Within HISS, a Mo interstitial defect (Mo<sub>i</sub>) in baddeleyite-type hafnium(IV) oxide (net spin 0 μB at charge +6 and 1 μB at charge +5) (remark: an unsure charge correction; the host also self-traps holes; such barriers missed their lab check, and real ones can be far lower) is found to have a classical hole trapping barrier from configuration-coordinate potential energy curves, defect charge +5 before capture of 0.06 eV and an E<sub>b</sub> (Marcus), hole capture, q = +5 of 0.06 eV.